Simulation summary

## silica (SiO2) (C222_1), (110)-oriented surface, 12.9 Å film
LDA results
CBM depth below vacuum: 4.93 eV
lab value: SiO2 (amorphous): electron affinity = 0.9 eV (298 K)

## titanium dioxide (TiO2), (001) surface slab, about 14 Å thick, with Se for the outermost O
SCAN results
CBM depth below vacuum: 5.06 eV

## γ-TeO2 (P212121), (010) surface, 10.2 Å film
WC results
CBM depth below vacuum: 2.97 eV

## Al6P2As3Sb(010) (Cm), 18.2 Å film
r2SCAN results
CBM depth below vacuum: 3.68 eV

## Ga2TeSe (P3m1), two-dimensional structure, 1 layer
PBE+D3(BJ) results
remark: doubtful
CBM depth below vacuum: 3.80 eV

## In2SSe2 (Cm), sheet, 2 layers
HSE06@PBE results
remark: doubtful
CBM depth below vacuum: 5.35 eV

## gold(III) oxide (Au2O3) (Fdd2), (010)-oriented surface, 9.6 Å film
PBEsol results
CBM depth below vacuum: 6.34 eV

## theta-alumina(100), 11.6 Å film
HSE06 results
CBM depth below vacuum: 2.24 eV
lab value: Al2O3 (amorphous): electron affinity = 3 eV